At the DFT-HSE06 level, TiTa2Mo (space group F-43m) shows a cell volume per atom of 16.9 Å3/atom.
According to DFT-PBEsol, Sc2Ni2Sn (space group Immm) has a bulk modulus K of 116 GPa.